First-principles data

optB88-vdW//r2SCAN+rVV10 run on bare tungsten(110), H2O adsorbed on a full inhibitor layer of pyrrole (bound by pyrrole → C4H4N* + ½ H2; 4.7 per nm²), 1.48 nm² periodic slab model (remark: r2SCAN+rVV10 missed its lab check on layers' densities and losses) finished: molecular adsorption energy, E(surface + molecule) − E(surface) − E(molecule) = -0.47 eV
r2SCAN+rVV10 run on bare Ta(110), (dimethylamino)trimethylsilane adsorbed, 1.23 nm² cell finished: molecular adsorption energy, E(surface + molecule) − E(surface) − E(molecule) = -1.22 eV
rev-vdW-DF2//r2SCAN+rVV10 run on bare copper(100), MoCl5 adsorbed, 1.01 nm² periodic slab model (remark: this method missed its lab check on desorption) finished: molecular adsorption energy, E(surface + molecule) − E(surface) − E(molecule) = -3.18 eV
optB88-vdW//r2SCAN+rVV10 run on AlN(0001), with NH2 on three in four of the top Al atoms and NH3 on the rest, carrying the product of N-H* + MoCp2H2 → N-MoH2(C5H5)* + CpH, H2 adsorbed, 1.00 nm² periodic slab model (remark: not checked against measurements; the polar slab has an unscreened field; the precursor's own reaction is doubtful) finished: molecular adsorption energy, E(surface + molecule) − E(surface) − E(molecule) = -0.11 eV
r2SCAN+rVV10 run on amorphous SiO₂ surface bearing 4.1 OH groups per nm², tricarbonyl(trimethylenemethane)ruthenium adsorbed on a full inhibitor layer of (dimethylamino)dimethyl(octyl)silane (bound by SiMe2(nOct)(NMe2) + H* → SiC10H23* + C2H7N; 2.8 per nm²), 1.45 nm² periodic slab model (remark: not checked against measurements; one patch of a glass that a learned potential made; the slab has a lower form) finished: molecular adsorption energy, E(surface + molecule) − E(surface) − E(molecule) = -0.75 eV
r2SCAN+rVV10 run on clean TiN(100), (1,3-cyclohexadiene)(p-cymene)ruthenium adsorbed on a full inhibitor layer of bis(dimethylamino)dimethylsilane (bound by SiMe2(NMe2)2 → SiC4H12N* + C2H6N*; 1.1 per nm²), less one molecule per cell,, 1.78 nm² periodic slab model (remark: not checked against measurements) finished: molecular adsorption energy, E(surface + molecule) − E(surface) − E(molecule) = -1.36 eV
rev-vdW-DF2//r2SCAN+rVV10 run on amorphous HfO₂ surface bearing 6.7 OH groups per nm², tetrakis(dimethylamido)hafnium adsorbed on a full inhibitor layer of benzotriazole (bound by benzotriazole + OH* → C6H4N3* + H2O; 4.2 per nm²), less one molecule per cell,, 1.19 nm² periodic slab model (remark: not checked against measurements; one patch of a glass that a learned potential made) finished: molecular adsorption energy, E(surface + molecule) − E(surface) − E(molecule) = -0.69 eV
ωB97M-V//r2SCAN+rVV10 run on amorphous WO3 with 4.1 OH per nm² (a model of tungsten's native oxide), MoO2Cl2 adsorbed on a full inhibitor layer of trimethoxy(propyl)silane (bound by Si(nPr)(OMe)3 + H* → SiC5H13O2* + CH4O; 2.0 per nm²), 1.46 nm² cell (remark: not checked against measurements; one patch of a glass that a learned potential made) finished: molecular adsorption energy, E(surface + molecule) − E(surface) − E(molecule) = -0.74 eV
HSE06-D3(BJ)//r2SCAN+rVV10 run on amorphous Ta₂O₅ surface with an OH density of 4.7 nm⁻² and chemisorbed O-Ru(EtCp)* formed when Ru(EtCp)(dmpd) reacts at O-H* and releases Hdmpd, H2 adsorbed, 1.27 nm² periodic slab model (remark: not checked against measurements; a bond of the adsorbed molecule is much longer than in the gas; one patch of a glass that a learned potential made; the precursor's own reaction is doubtful; the slab has a lower form) finished: molecular adsorption energy, E(surface + molecule) − E(surface) − E(molecule) = -0.51 eV
RPBE//r2SCAN+rVV10 run on bare cubic TaN(100), distorted, MoOCl4 adsorbed, 1.54 nm² cell (remark: not checked against measurements; a bond of the adsorbed molecule is much longer than in the gas; a structure isn't fully relaxed; its electronic state is in doubt; the ideal slab's distortion is peculiar to this cell) finished: molecular adsorption energy, E(surface + molecule) − E(surface) − E(molecule) = -4.83 eV
r2SCAN+rVV10 run on amorphous TiO2 with 4.1 OH per nm², carrying the product of O-H* + Mo(NMe2)4 → O-Mo(NMe2)3* + HNMe2, H2 adsorbed, 1.46 nm² cell (remark: not checked against measurements; one patch of a glass that a learned potential made; the precursor's own reaction is doubtful) finished: molecular adsorption energy, E(surface + molecule) − E(surface) − E(molecule) = -0.05 eV
optB88-vdW//r2SCAN+rVV10 run on non-crystalline RuO₂ skin on Ru(0001) carrying 3.8 OH groups per nm² (native oxide of ruthenium, modelled), tetrakis(dimethylamido)hafnium adsorbed on a full inhibitor layer of butanethiol (bound by BuSH + OH* → C4H9S* + H2O; 3.8 per nm²), 1.57 nm² periodic slab model (remark: not checked against measurements; includes a rearrangement of the surface; its electronic state is in doubt; one patch of a glass that a learned potential made) finished: molecular adsorption energy, E(surface + molecule) − E(surface) − E(molecule) = -1.14 eV
rev-vdW-DF2//r2SCAN+rVV10 run on bare ruthenium(0001), tetrakis(dimethylamido)hafnium adsorbed on a full inhibitor layer of p-toluidine (bound by toluidine → C7H8N* + ½ H2; 1.9 per nm²), less one molecule per cell,, 1.57 nm² periodic slab model (remark: not checked against measurements) finished: molecular adsorption energy, E(surface + molecule) − E(surface) − E(molecule) = -1.79 eV
rev-vdW-DF2//r2SCAN+rVV10 run on amorphous Al₂O₃ surface bearing 7.2 OH groups per nm², diethylzinc adsorbed on a full inhibitor layer of aniline (bound by aniline + OH* → C6H6N* + H2O; 4.5 per nm²), less one molecule per cell,, 1.11 nm² periodic slab model (remark: not checked against measurements; crowded by its periodic images; one patch of a glass that a learned potential made; the slab has a lower form) finished: molecular adsorption energy, E(surface + molecule) − E(surface) − E(molecule) = -0.49 eV
HSE06-D3(BJ)//r2SCAN+rVV10 run on β-Si3N4(0001) with 6.0 OH and 6.0 NH per nm², carrying the product of O-H* + Ru(acac)2(CO)2 → O-Ru(acac)(CO)2* + Hacac, H2 adsorbed, 1.50 nm² periodic slab model (remark: not checked against measurements; the precursor's own reaction is doubtful; the slab has a lower form) finished: molecular adsorption energy, E(surface + molecule) − E(surface) − E(molecule) = -0.50 eV
r2SCAN+rVV10 run on amorphous MoO3 with 4.1 OH per nm² (a model of molybdenum's native oxide), carrying the product of O-H* + Ru(tmm)(CO)3 → O-Ru(CO)3(tmm·H)*, H2 adsorbed, 1.46 nm² periodic slab model (remark: not checked against measurements; one patch of a glass that a learned potential made) finished: molecular adsorption energy, E(surface + molecule) − E(surface) − E(molecule) = -0.24 eV